Calculated properties

At the DFT-PBEsol level, an atomic O adsorbate on the (111)-oriented surface of cubic Ir (Fm-3m) (unreconstructed vicinal (332), B steps (close-packed, triangular microfacet), 12.5 Å terraces, O in the hcp hollow at the step, one per 8.1 Å of step, bonded to 2 terrace and 1 step-edge Ir) (remark: not checked against measurements; on a coarse k-mesh; may be a saddle) shows an energy relative to the most stable step site of 0.77 eV.

According to DFT-PBEsol, an atomic B adsorbate on the (111)-oriented surface of cubic Cu (Fm-3m) (B at the square-microfacet, close-packed A step of an unreconstructed (557) surface (terraces 12.4 Å wide), hcp hollow, one B per 7.6 Å of step edge, with 1 Cu neighbours on the terrace and 2 at the step edge) (remark: not checked against measurements; on a coarse k-mesh; may be a saddle) has an energy relative to the most stable step site of 1.09 eV.